Calculated properties

We ran DLPNO-CCSD(T)/CBS//B3LYP-D4 plus ωB97M-V/SMD solvation on the silicon nitride wet-etch step in which aqueous H3O⁺ breaks the Si-N bond of the model cluster Si(NH2)2(OH)-NHSiH3 by acid hydrolysis (2 extra explicit H2O, [etchant] = 1 M, associative pathway) (remark: this method missed its lab check; the change with temperature is unreliable; probably overstates the barrier, as another protonated group would leave first; ωB97M-V's Si-N barriers are far below those from measured etch rates) and found that its log10(k_Eyring/s⁻¹) per bond at 80 °C with 1 mol/L etchant is 2.3 and its log10(k_Eyring/s⁻¹) per bond at 160 °C with 1 mol/L etchant is 4.0.
When the transition state of the gas-phase protolysis Rh(cod)Cp + HBr → Rh(cod)Br + CpH (singlet path; cod: 1,5-cyclooctadiene) is calculated with ωB97X-D3(BJ), the length of the Rh-C bond being cleaved is 2.22 Å, the MBO of the breaking Rh–C bond is 1.87, the length of the H-Br bond being cleaved is 1.97 Å, the MBO of the breaking H–Br bond is 0.37, the length of the forming Rh–Br bond is 3.75 Å and the MBO(Rh···Br) for the bond being formed is 0.10.
When sodium replacing antimony (Na_Sb) in orthorhombic Sb2S3 (Wyckoff position 4c, coordinated by 6 S at an average distance of 2.84 Å) is calculated with r2SCAN+rVV10 with HSE06 band edges (remark: a lower state may be missing; a further charge may be stable), the lowest charge state that is stable is -2 e.
We ran PBEsol + Landauer transport on Ru at the Σ7 (321) symmetric tilt boundary with a [-111] tilt axis in fcc iridium (substituted for Ir, areal solute concentration 3.62 atoms/nm²) (remark: the same calculation in r2SCAN missed its lab check on pure metals' clean boundaries; the solute hardly binds there; the solute's site lies off the boundary plane; may not be converged) and found that its impurity-induced excess boundary resistance (resistance × area) is 0.062 fΩ m², its RA product is 0.785 fΩ m², its mean electron reflection probability is 61.3 % and its Landauer–Büttiker conductance per unit area is 0.7806 ×10¹⁵ S/m².
When OH/H-terminated GaN(10-10) (OH on every top Ga, H on every top N) with 2.0 OH nm⁻² exchanged for Br (A = 0.99 nm² per surface cell) is calculated with r2SCAN+rVV10, the average Bader charge on added Br atoms coordinated to 1 Ga is -0.56 e and the mean length of the Br-Ga bonds formed by added Br with Ga coordination number 1 is 2.339 Å.
We ran LAK on r2SCAN geometries on an In atom (bonded to 6 O at 2.09 to 2.26 Å) in amorphous In-Ga-Zn-O (In:Ga:Zn = 4:1:1) (pristine structure from quench run 6) (remark: such values missed their lab check, which had only other elements; a learned potential made the glass; the sign means little, as η is near 1) and found that its C_Q (e²qQ/h) of ¹¹⁵In is -139 MHz.
We ran PBEsol on randomly placed Cl atoms on Ni sites in Ni2Al3 (P-3m1) (6.0 per 100 lattice sites, or 15% of the Ni sites) (remark: the lattice partly rebuilt itself on relaxing) and found that its minimum Cl–Cl nearest-neighbor distance is 2.88 Å, its smallest separation between any chlorine atom and its nearest nickel neighbour is 2.34 Å, its smallest separation between any chlorine atom and its nearest aluminum neighbour is 2.16 Å, its minimum Ni–Ni nearest-neighbor distance is 2.56 Å, its smallest separation between any nickel atom and its nearest aluminum neighbour is 2.24 Å and its minimum Al–Al nearest-neighbor distance is 2.44 Å.
When the band of the bend of OH bonded to two Hf (mixed with the Hf-O stretch of OH bonded to two Hf; the 5th highest in wavenumber of 5 such; 5 modes per cell) at the reacting site after the step O-H* + O-HfCl3* → (O)2HfCl2* + HCl (earlier: HfCl4 binds at O-H and loses Cl as HCl) on OH-terminated amorphous HfO2 (6.7 OH nm⁻²) (A_cell = 1.2 nm²) is calculated with r2SCAN+rVV10 (remark: such values missed their lab check in r2SCAN+rVV10; one small patch, and a learned potential made the glass; the product may have lower forms), the minimum harmonic wavenumber among the band's modes is 526 cm-1, the upper end of the band's harmonic frequency range is 625 cm-1 and the harmonic vibrational wavenumber for light polarised along the surface normal is 610 cm-1.
We ran rev-vdW-DF2 on the reaction CN* → C* + N* on Si-terminated HfSi(210) (axes b < c < a) (remark: the surface itself rearranges) and found that its r(C···N) of the scissile bond in the transition structure is 1.95 Å, its imaginary frequency of the transition state (magnitude, rigid slab) is 256 cm-1, its net adsorbate charge at the transition state from Bader analysis is -3.18 e and its ZPE correction to the forward barrier is -0.06 eV.
When the reaction O-H* + SiCl4 → O-SiCl3* + HCl (first ligand exchange) on hydroxylated β-Ga2O3(010) with 5.8 terminal OH nm⁻² plus 5.8 bridging OH nm⁻² (lateral cell size 1.37 nm²) is calculated with r2SCAN+rVV10, the product bond length r(Si–O) for the newly formed bond is 1.56 Å.
When K migration by the interstitial mechanism in cubic BAs (F-43m) (path: the lowest for long-range travel, charge +1) is calculated with HSE06 (remark: not checked against measurements), the migration barrier is 1.35 eV, the migration volume ΔVm = ∂Em/∂P is 1.0 Å^3, the biaxial strain sensitivity of the activation energy for migration, (001) plane, tension positive, signed minimum over orientations is -33 meV/%, the highest slope of migration energy vs. tensile biaxial strain in the (001) plane among hop orientations is 24 meV/%, the smallest signed change in migration barrier per unit tensile strain over all orientations, uniaxial stress along [110] is -134 meV/% and the (∂Em/∂ε)_max over orientations, uniaxial stress along [110], tension positive is 101 meV/%.
When C-site O near the boundary between SiO2 and polar-face 4H-SiC (distance 3.6 Å into the 4H-SiC layer from interface 2, 4H-SiC C-face (000-1) / SiO2, site with 4 bonds to Si) is calculated with TASK (remark: one site in one model; shallow levels aren't counted), the favored charge state with the Fermi energy at the 4H-SiC VBM is 2 e and the stable charge state for EF at the 4H-SiC conduction band minimum is 0.00 e.
We ran rev-vdW-DF2 on the band of the skeletal bend at CH bonded to two C and Ir (mixed with the skeletal bend at Ir bonded to four C and O; the 3rd highest in wavenumber of 4 such; one mode per cell) at the reacting site after the step O-H* + Ir(MeCp)(chd) → O-Ir(chd)* + MeCpH (chd = 1,3-cyclohexadiene) on α-cristobalite SiO2(101) slab bearing 4.9 single silanols (≡Si-OH) per square nanometer of surface (A_cell = 1.6 nm²) (remark: such values missed their lab check in r2SCAN+rVV10; the product may have lower forms) and found that its harmonic vibrational frequency is 499 cm-1.
We ran rev-vdW-DF2 on an ordered monolayer of the thiol C4H10S (R-SH → RS* + H*, R = butyl, H* on a surface anion) on bare tetragonal SrTiO3(001), SrO-ended (packing density 3.3 molecules/nm², 1 per supercell) (remark: not checked against measurements) and found that its energy of reaction per attached molecule starting from the unfunctionalised substrate and the gas (negative if downhill) is -1.59 eV and its SAM formation energy per area vs the unfunctionalized surface and gas-phase precursor (favorable when negative) is -5.2 eV/nm².
We ran PW6B95-D3(BJ)//ωB97X-D3(BJ) on the protonolysis channel of the gas-phase HfI4 + CH3C(O)OH reaction leading to Hf(CH3C(O)O)I3 + HI (remark: the same calculation in ωB97M-V missed its lab check on transition metals' reaction enthalpies) and found that its ΔH_rxn at 298 K is -21.1 kJ mol⁻¹.
When As-site O at the As-core Frank partial dislocation of vacancy character in GaAs (F-43m) (b = 1/3⟨111⟩, line direction ⟨110⟩, stacking fault on (111), lowest-energy core structure found, one defect per 16.0 Å of dislocation line) is calculated with dielectric-dependent r2SCAN hybrid on r2SCAN geometries (remark: the same calculation in r2SCAN missed its lab check in Si; the clean core has a lower form, which was corrected for; includes the potential of a charged line, which depends on the cell), the dislocation binding energy of the defect with charge +1, positive if attractive is 1.86 eV.